Simulation summary

Pd2AuGaO5 [C2/m, no. 12]; r2SCAN+rVV10; V/N: 11.6 Å³ per atom
TiV2O4 [Ama2, no. 40]; r2SCAN+U, by a search for non-collinear orders; total magnetic moment allowing for noncollinear order: 0.00 μB per formula unit
Bi2O3 [Fdd2]; r2SCAN; modulus of elasticity in shear: 14 GPa; modulus of elasticity: 37 GPa [observed: Bi2O3 (β (tetragonal)): Young's modulus 90 GPa (490 nm film on fused quartz, (021) oriented, nanoindentation)]
Ti2RuO6 [P42/mnm, no. 136]; r2SCAN+U; bulk modulus: 244 GPa
YAlB4(11-24) slab [P6/mmm, no. 191]; r2SCAN; workfunction: 3.45 eV
SrW3 [Immm]; r2SCAN; V/N: 23.8 Å³ per atom
Ta4Ge [P1, no. 1]; r2SCAN; formation enthalpy: -0.21 eV/atom
MnWO4(SeO3) [R-3m, no. 166]; r2SCAN+U+rVV10; formation enthalpy: -1.61 eV/atom
VRu2B [P63/mmc]; r2SCAN; mass density: 9.07 g/cm³; energy relative to competing phases: 320 meV per atom; atomisation energy per atom: 6.00 eV/atom; electronic DOS g(EF): 0.56 per eV per atom
Na2Cd12S15 [P1, no. 1]; HSE06; computed VBM–CBM gap: 1.45 eV
Ni2Al2O5 [C2/m, no. 12]; r2SCAN+U; computed Eg (direct): 3.69 eV
BaRu2O5 [P-6m2]; r2SCAN; V/N: 12.7 Å³ per atom
Zn2VO(PO4)2 [I4cm]; r2SCAN+U+rVV10; modulus of elasticity in shear: 24 GPa; modulus of elasticity: 64 GPa
Mg3MnScN4 [I-4m2, no. 119]; r2SCAN; total magnetic moment per atom: 0.00 Bohr magnetons per atom
CaRu2O5 [Pbam]; r2SCAN; V/N: 11.5 Å³ per atom
ZrTaCo2(010) slab [Cmcm, no. 63]; PBEsol; surface energy per unit area: 1.77 J/m2